Calculated properties

Q: What does DFT-r2SCAN give for B7P2As3Sb2 (R3m)?
A: The volume is 14.3 Å³/atom.